Simulation summary

Formula, Case, Functional, Remark, Result
gas-phase ligand exchange Hf(N(CH3)2)3Cp + Zn(C2H5)2 → Hf(N(CH3)2)2(C2H5)Cp + Zn(N(CH3)2)(C2H5), -, collision-limit rate theory on r2SCAN-D4//ωB97X-D3(BJ), "not checked against measurements; no saddle was found, and the real rate may be far lower; one step's saddle wasn't found in DFT", "log10 rate constant (upper bound, cm3 molecule-1 s-1, 100 °C, high-P limit) -18.4; log10 rate constant (upper bound, cm3 molecule-1 s-1, 200 °C, high-P limit) -16.4; log10 rate constant (upper bound, cm3 molecule-1 s-1, 300 °C, high-P limit) -15.1; log10 rate constant (upper bound, cm3 molecule-1 s-1, 400 °C, high-P limit) -14.2"
the gas-phase reaction Hf(CH3O)3Cp + cyclo[NHSiH2NHSiH2] → Hf(NHSiH2NHSiH2OCH3)(CH3O)2Cp, second reactant: a molecular model of a silazane ring of two Si; surface modeled: silicon nitride, collision-limit rate theory on PW6B95-D3(BJ)//ωB97X-D3(BJ), "not checked against measurements; no saddle was found, and the real rate may be far lower; the new group bends back onto the metal, which a surface may not allow; a structure keeps a stray imaginary mode; a second search found a slower path, over a saddle", "log10 rate constant (upper bound, cm3 molecule-1 s-1, 100 °C, high-P limit) -9.6; log10 rate constant (upper bound, cm3 molecule-1 s-1, 200 °C, high-P limit) -9.5; log10 rate constant (upper bound, cm3 molecule-1 s-1, 300 °C, high-P limit) -9.5; log10 rate constant (upper bound, cm3 molecule-1 s-1, 400 °C, high-P limit) -9.5"
TiH3Br + BH3 → TiH4 + BH2Br (gas-phase ligand exchange), -, collision-limit rate theory on CCSD(T)//ωB97X-D3(BJ), "not checked against measurements; no saddle was found, and the real rate may be far lower; the pair may be trapped as a complex", "log10 rate constant (upper bound, cm3 molecule-1 s-1, 100 °C, high-P limit) -28.0; log10 rate constant (upper bound, cm3 molecule-1 s-1, 200 °C, high-P limit) -24.1; log10 rate constant (upper bound, cm3 molecule-1 s-1, 300 °C, high-P limit) -21.5; log10 rate constant (upper bound, cm3 molecule-1 s-1, 400 °C, high-P limit) -19.7"
the gas-phase protolysis RhCl2I + HI → RhClI2 + HCl, -, collision-limit rate theory on PW6B95-D3(BJ)//ωB97X-D3(BJ), "the same calculation in ωB97M-V missed its lab check on rates; no saddle was found, and the real rate may be far lower; a ground state's spin is unsure; needs a change of spin, so may be far slower", log10 of the upper-bound rate coefficient in cm³/(molecule·s) at the high-pressure limit (HPL) for the singlet route at 100 °C -9.6; log10 of the upper-bound rate coefficient in cm³/(molecule·s) at the high-pressure limit (HPL) for the singlet route at 200 °C -9.6; log10 of the upper-bound rate coefficient in cm³/(molecule·s) at the high-pressure limit (HPL) for the singlet route at 300 °C -9.5; log10 of the upper-bound rate coefficient in cm³/(molecule·s) at the high-pressure limit (HPL) for the singlet route at 400 °C -9.5
homogeneous gas reaction B(CH3)3 + SiHCl → CH3B(CH3)SiHClCH3 (bond insertion), -, collision theory for hard spheres 5 Å across, "not checked against measurements; no saddle was found, and the real rate may be far lower; may be far slower at low pressure", "log10 rate constant (upper bound, cm3 molecule-1 s-1, 100 °C, high-P limit) -9.4; log10 rate constant (upper bound, cm3 molecule-1 s-1, 200 °C, high-P limit) -9.3; log10 rate constant (upper bound, cm3 molecule-1 s-1, 300 °C, high-P limit) -9.3; log10 rate constant (upper bound, cm3 molecule-1 s-1, 400 °C, high-P limit) -9.3"
TiH2Br2 + AlH3 → TiH3Br + AlH2Br (gas-phase ligand exchange), -, collision-limit rate theory on CCSD(T)//ωB97X-D3(BJ), "not checked against measurements; no saddle was found, and the real rate may be far lower; the pair may lose H2 instead; one step's saddle wasn't found in DFT; the pair may be trapped as a complex", "log10 rate constant (upper bound, cm3 molecule-1 s-1, 100 °C, high-P limit) -16.7; log10 rate constant (upper bound, cm3 molecule-1 s-1, 200 °C, high-P limit) -15.0; log10 rate constant (upper bound, cm3 molecule-1 s-1, 300 °C, high-P limit) -13.8; log10 rate constant (upper bound, cm3 molecule-1 s-1, 400 °C, high-P limit) -13.0"
ScH2Br + H2 → ScH3 + HBr (gas-phase protonolysis), -, collision-limit rate theory on r2SCAN-D4//ωB97X-D3(BJ), "the same calculation in ωB97M-V missed its lab check on rates; no saddle was found, and the real rate may be far lower", "log10 rate constant (upper bound, cm3 molecule-1 s-1, 100 °C, high-P limit) -41.1; log10 rate constant (upper bound, cm3 molecule-1 s-1, 200 °C, high-P limit) -34.3; log10 rate constant (upper bound, cm3 molecule-1 s-1, 300 °C, high-P limit) -29.8; log10 rate constant (upper bound, cm3 molecule-1 s-1, 400 °C, high-P limit) -26.7"
TaH2Br3 + BH3 → TaH3Br2 + BH2Br (gas-phase ligand exchange), -, collision-limit rate theory on CCSD(T)//ωB97X-D3(BJ), "not checked against measurements; no saddle was found, and the real rate may be far lower; the pair may be trapped as a complex", "log10 rate constant (upper bound, cm3 molecule-1 s-1, 100 °C, high-P limit) -17.0; log10 rate constant (upper bound, cm3 molecule-1 s-1, 200 °C, high-P limit) -15.0; log10 rate constant (upper bound, cm3 molecule-1 s-1, 300 °C, high-P limit) -13.7; log10 rate constant (upper bound, cm3 molecule-1 s-1, 400 °C, high-P limit) -12.7"